r2SCAN on HSE06 geometries run on monoclinic O₂Zr, osmium dopant on a zirconium site, charge +1, spin 3/2, about C1 symmetry, nucleus: Zr with 7 O at 2.04 to 2.35 Å, 3.38 Å from the atom with the most spin (remark: hardly checked against measurements for such a metal; the isotropic part lacks core polarization; in a test radical the isotropic part was over 25% off the all-electron value) finished: anisotropic component (A∥ − A_iso)/2 of the ⁹¹Zr hyperfine tensor = -0.65 MHz